Simulation summary

Q: What does DFT (PBEsol) give for Ta5W4Zn in P4/mmm?
A: The volume per atom is 16.4 Å³ per atom.